Simulation summary

Within SevenNet-l3i5 (machine-learned potential), intermetallic Mo<sub>3</sub>Al<sub>4</sub> (I4/mmm) is found to have a lowest optical phonon at the zone centre (negative if imaginary) of 66.74 cm⁻¹.
Within optB88-vdW, RbNCO (R3m) is found to have a lowest optical phonon at the zone centre (negative if imaginary) of 134.7 cm⁻¹.
MnGeTe4 (C2/m) was studied in rVV10, where its lowest optical phonon at the zone centre (negative if imaginary) equals 52.17 cm⁻¹.
Li<sub>6</sub>AsBi (P-6m2) was studied in DFT-LDA, where its lowest optical phonon at the zone centre (negative if imaginary) equals 60.14 cm⁻¹.
intermetallic Au<sub>2</sub>CuGa (P4/mmm) was studied in WC, where its lowest optical phonon at the zone centre (negative if imaginary) equals 53.58 cm⁻¹.
intermetallic Mn<sub>3</sub>Fe<sub>2</sub>Ni<sub>2</sub> (R3m) was studied in SevenNet-l3i5 (machine-learned potential), where its lowest optical phonon at the zone centre (negative if imaginary) equals 34.28 cm⁻¹.
Within WC, PbFCl-type BaFI is found to have a lowest optical phonon at the zone centre (negative if imaginary) of 65.99 cm⁻¹.
Within DFT (PBEsol), intermetallic CaYCu<sub>4</sub> (F-43m) is found to have a lowest optical phonon at the zone centre (negative if imaginary) of 98.96 cm⁻¹.